Computed values

Calculations on one impact of a neutral 5 eV Cl atom on Cu(111) without adsorbates (at normal incidence, lateral offsets 0.71 Å and 1.90 Å from two Cu atoms at the top, surface at 0 K) with RPBE on r2SCAN geometries (remark: not checked against measurements; one trajectory, not a mean) yield a net reaction energy of the Cl impact, relaxed slab with Cl and all ejecta at rest, against the untouched slab and free projectile of -2.83 eV. With r2SCAN, we obtain for one impact of a neutral 35 eV Ar atom on Cl/Si₀.₅Ge₀.₅(100)-(2×1) at a coverage of 1 Cl per dimer atom (normal incidence, aimed 0.1 Å from the highest atom (Cl), path passing 0.10 Å from Cl 2.0 Å above the top and 0.75 Å from Ge at the top, slab at 0 K) (remark: not checked against measurements; a longer run might end differently; one trajectory, not a mean) a residual energy change ΔE (relaxed slab and departed species at rest minus unperturbed slab and free projectile) of 5.31 eV. Calculations on one impact of a neutral 50 eV Ar atom on monoclinic HfO₂(1̄11) after fluorination to a coverage of 18.3 F/nm² (incident along the normal, aimed at a point 0.1 Å from the middle of the widest gap between the top atoms, on a line that passes 1.73 Å from F 1.0 Å above the top and 1.85 Å from F 0.3 Å above the top, slab at 0 K) with r2SCAN+rVV10 on r2SCAN geometries (remark: not checked against measurements; one trajectory, not a mean) yield a residual energy change ΔE (relaxed slab and departed species at rest minus unperturbed slab and free projectile) of 2.32 eV. With r2SCAN+rVV10 on r2SCAN geometries, we obtain for one impact of a neutral 25 eV Ar atom on Si(111) carrying a monolayer of OH, one on every top Si (normal incidence, aimed 0.1 Å from the highest Si atom, on a line passing 0.70 Å from H 2.1 Å above the top and 0.18 Å from O 1.7 Å above the top, slab at 0 K) (remark: not checked against measurements; a longer run might end differently; one trajectory, not a mean) a residual energy change ΔE (relaxed slab and departed species at rest minus unperturbed slab and free projectile) of 5.20 eV. With r2SCAN+rVV10 on r2SCAN geometries, we obtain for one impact of a neutral 5 eV F atom on adsorbate-free TiN(100) (incidence along the surface normal, lateral distance 1.08 Å to an N at the top and 1.12 Å to a Ti 0.2 Å below the top, slab temperature 0 K) (remark: not checked against measurements; one trajectory, not a mean) a net reaction energy of the F impact, relaxed slab with F and all ejecta at rest, against the untouched slab and free projectile of -5.43 eV.